Simulation summary

Compound & Case & Functional & Remark & Segregation energy from an interstitial site in bulk NiSi (negative if bound) (mean per solute atom) [eV] \\
\hline
S at the asymmetric 104° grain boundary (2 -3 5)/(-1 0 -1) in MnP-type NiSi & lowest-lying configuration found, 3.16 solute atoms nm⁻² & PBEsol & not checked against measurements; the solute changed the boundary's structure; counted from an added atom in the bulk, though it's lower there on a host's site; a lower structure may exist & -3.06 \\